First-principles data

Compound; System; Method; Remark; Defect transition level above the valence band of In0.5Ga0.5As for charge +1 → 0, without lattice relaxation after the transition [eV]; E(q = 0, geometry of q = +1) − E(q = 0, relaxed geometry) [eV]; ΔQ between the relaxed geometries of charge states +1 and 0 [amu^½ Å]
ordinary near-interface As–As bond in Al2O3/In0.5Ga0.5As(001) (As-terminated substrate); 1.2 Å into the In0.5Ga0.5As from interface 1, the upper As-terminated (001) face of In0.5Ga0.5As against Al2O3, at a site bonded to 1 As + 1 Ga + 1 In; HSE06 hybrid DFT; "one site in one model; one charge is only metastable; this method missed its lab check; includes rebonding"; 0.45; 0.63; 13.7